1. the reaction CH2NCH2* + O* → CH2NCH* + OH* on Cu(111): RPBE//rev-vdW-DF2 E_a relative to separately adsorbed reactants 1.04 eV